First-principles data

* ordered Sc0.5Al0.5N (P2/m), neutral Sc vacancy (VSc) (site 1 of 2), relative to the pure elements, supercell of 24 atoms: HSE06 (remark: doubtful: it includes the strain energy of another functional's geometry) defect formation enthalpy ΔHf 10.0 eV
* NaAg2Tl3S6 (C2/m): r2SCAN-L atomic volume 22 A^3/atom
* AuCu2 (I4_1/amd), (001) surface, thickness t = 17.2 Å: PBEsol calculated band gap 0.0 eV
* CuGe2P3 (Cc), (010) surface, 17.0 Å film: WC (remark: doubtful: it includes the strain energy of another functional's geometry) surface energy 0.9 J m-2
* LuHCl (R-3m): r2SCAN+rVV10+SOC ΔHf -1.6 eV atom⁻¹
* thortveitite-type Sc2Ge2O7, P substitutional on O (PO) (site 2 of 3), 1 out of 21: LDA net spin magnetization integrated over the cell 1 μB, largest local spin magnetic moment μ_spin 0.286 μB
* ordered Hf0.6Zr0.4N (Cm), neutral Hf antisite on the Zr site (HfZr) (site 1 of 2), supercell of 30 atoms: PBEsol mean outward displacement of first-shell atoms from the defect site -0.032 Å, maximum host-atom displacement Δr_max 0.035 Å
* CaZnHf2N4 (Cmcm), Sc substitutional on Ca (ScCa), 1 out of 4: r2SCAN a 3.240 Å, cell length b 10.80 Å, unit cell dimension c 11.37 Å, mean dopant-site bond length (CN = 2) 2.179 Å, lattice volume change on a per-atom basis -0.550 %
* Ta2WC3 (I4/mmm), (110) surface, thickness t = 8.8 Å: HSE06 mean density of states in a window of roughly ±0.2 eV centred on EF 0.356 states/eV per atom
* SrCo2Ga9 (P6/mmm), Pd substitutional on Co (PdCo), 1 out of 4: r2SCAN mean density of states in a window of roughly ±0.4 eV centred on EF 0.247 states/eV per atom
* Pt4Ag (C2/m), (001) surface, thickness t = 17.9 Å: r2SCAN surface energy 2.1 J m-2
* Ir2Zn2B (P4/mbm): r2SCAN+SOC (remark: doubtful: it includes the strain energy of another functional's geometry) ΔHf -0.3 eV atom⁻¹